DFT results

Task: estimate the DFT-PBE result for AlBNP (P3m1, no. 156).
Answer: mean atomic volume 12 Å³ per atom

Task: estimate the r²SCAN+rVV10 result for In₂AlP₂Sb (Imm2, no. 44) (with the lattice vectors of In₂AlAs₂Sb).
Answer: calculated bandgap energy 0.4 eV

Q: What does DFT (LDA) give for Na₄SrSe₂F₂ (P4/mmm, no. 123)?
A: The m_e* is 0.38 m₀.

Task: estimate the PBE+D3(BJ) result for Mo₂ReS₆ (P3m1, no. 156) (under 2 GPa pressure) (remark: doubtful).
Answer: net spin moment 0.0 Bohr magnetons per atom

Q: What does HSE06@PBE give for Mg₂ZnO₃ (Pmmm, no. 47)?
A: The calculated minimum direct band gap is 4.523 eV.

Task: estimate the PBE0@PBE result for a sheet of MoTe2.
Answer: calculated bandgap energy 2.4 eV

Q: What does DFT-PBE give for GaAlTe₃ (C2/m, no. 12)?
A: The ΔE_f is -0.3 eV/atom.

Q: What does DFT-PBE give for Cs₃La₃Si₂Br₄ (Cc, no. 9)?
A: The harmonic mean of the directional hole effective masses is 1.986 m₀, the G_VRH is 6.70 GPa and the Hill Young's modulus E_H is 17.79 GPa.